First-principles data

amorphous SiO2 with 4.1 OH per nm², C atom (in C3H9O3Si; bonded to 3 H and O; one of 3 alike) of the adsorbed product of the step O-H* + SiPh(OMe)3 → O-Si(OMe)3* + C6H6, coverage 0.69 per nm²; r²SCAN+rVV10 (remark: one small patch, and a learned potential made the glass; the surface is metastable, as it has a lower form; the product may have lower forms); bond length C-H 1.09 Å; bond length C-O 1.43 Å; height above the adsorbate-free surface's top heavy atom 1.3 Å
H–Si(100)(2×1) with one Si–H bond per dimer atom, C atom (in C3H7Cl2Si; bonded to 2 H, C and Si) of the adsorbed product of the step Si-H* + Si(nPr)Cl3 → Si-Si(nPr)Cl2* + HCl, coverage 0.85 per nm²; r²SCAN+rVV10 (remark: the product may have lower forms); bond length C-H 1.10 Å; bond length C-C 1.53 Å; bond length C-Si 1.86 Å; height above the adsorbate-free surface's top heavy atom 3.0 Å
clean Mo(110), C atom (in C2H6Ga; bonded to 3 H and Ga) of the adsorbed product of the step GaMe3 → GaMe2* + Me*, coverage 0.89 per nm²; r²SCAN+rVV10 (remark: the product may have lower forms); bond length C-H 1.09 Å; bond length C-Ga 1.97 Å; height above the adsorbate-free surface's top heavy atom 3.7 Å
bare Ru(0001), C atom (bonded to H, 2 C and Ru; one of 3 alike) of intact adsorbed (2,4-dimethylpentadienyl)(ethylcyclopentadienyl)ruthenium, coverage 0.99 per nm²; r²SCAN+rVV10 (remark: partly dissociated, with a bond stretched by over 18%); bond length C-H 1.09 Å; shortest bond length C-C 1.42 Å; longest bond length C-C 1.43 Å; bond length C-Ru 2.17 Å; height above the adsorbate-free surface's top heavy atom 3.6 Å
a-HfO<sub>2</sub> functionalized with OH at 6.7 groups/nm², C atom (bonded to H and 2 N) of intact adsorbed imidazole, coverage 0.84 per nm²; r²SCAN+rVV10 (remark: one small patch, and a learned potential made the glass); bond length C-H 1.08 Å; shortest bond length C-N 1.32 Å; longest bond length C-N 1.35 Å; height above the adsorbate-free surface's top heavy atom -1.0 Å
amorphous Al2O3 with 7.2 OH per nm², C atom (bonded to 3 H and F) of intact adsorbed CH3F, coverage 0.90 per nm²; r²SCAN+rVV10 (remark: one small patch, and a learned potential made the glass; the surface is metastable, as it has a lower form); bond length C-H 1.09 Å; bond length C-F 1.44 Å; height above the adsorbate-free surface's top heavy atom 1.0 Å